Simulation summary

Crystal	Case	Method	Remark	Stable charge q between the valence and conduction band edges of a-InGa$_{3}$Zn$_{2}$O$_{8}$ [e]
O-vacancy defect near the interface of an amorphous HfO$_{2}$ film on amorphous InGa$_{3}$Zn$_{2}$O$_{8}$	1.4 Å into the a-InGa$_{3}$Zn$_{2}$O$_{8}$ from interface 1	HSE06	one site in one model; shallow levels aren't counted; includes a wider rearrangement of the stack; a lower structure may be missing	2